Simulation summary

Task: estimate the r²SCAN result for orthorhombic intermetallic Sc3Zr3In2 [Pmmm, #47].
Answer: second-order elastic constant C11 117 GPa, second-order elastic constant C12 56.7 GPa, second-order elastic constant C13 57.6 GPa, second-order elastic constant C22 115 GPa, second-order elastic constant C23 59.9 GPa and second-order elastic constant C33 121 GPa

Q: What does r²SCAN give for tetragonal intermetallic Sc2PdGa [P4/mmm, #123]?
A: The second-order elastic constant C11 is 143 GPa, the second-order elastic constant C12 is 84.7 GPa, the second-order elastic constant C13 is 79.9 GPa, the second-order elastic constant C33 is 132 GPa, the second-order elastic constant C44 is 57.1 GPa and the second-order elastic constant C66 is 60.1 GPa.